DFT results

At the BEEF-vdW on rev-vdW-DF2 geometries level, an ordered monolayer of the thiol C7H8S (R-SH → RS* + ½ H2, R = benzyl) on bare Rh(111) surface (4.6 molecules/nm², 2 per cell) (remark: this kind of calculation missed its lab check; such changes were mostly too negative) shows a work function change upon coating of -1.44 eV.